DFT results

* single Ne atom on freestanding graphene with a pore formed by removing one C₆ ring and replacing the 6 edge atoms with N, TS geometry for crossing the membrane: r²SCAN+rVV10 deformation energy of the sheet 0.00 eV, net spin moment 0.00 μB
* one Nb atom on free-standing monolayer GaS with one S vacancy in the upper face, at the transition state for passing through: r²SCAN+rVV10 deformation energy of the sheet 5.89 eV